We ran r²SCAN+U on a neutral sodium vacancy defect (Va<sub>Na</sub>) in monoclinic Na<sub>3</sub>VF<sub>6</sub> (Wyckoff 4e, x = 0.22, y = 0.06, z = 0.74, sodium-rich growth conditions) and found that its variation of the total magnetic moment is -1 μB.
We ran r²SCAN+rVV10 on a neutral magnesium vacancy defect (Vac<sub>Mg</sub>) in brucite Mg(OH)<sub>2</sub> (Mg-rich conditions) and found that its variation of the total magnetic moment is 0.0 μB.